BeZnSn2As4 (I-4) by r2SCAN (remark: signs depend on the cell's orientation) => piezoelectric coefficient d14 -1.6 pC/N, piezoelectric coefficient d15 0.3 pC/N, piezoelectric coefficient d31 0.3 pC/N, piezoelectric coefficient d36 -1.3 pC/N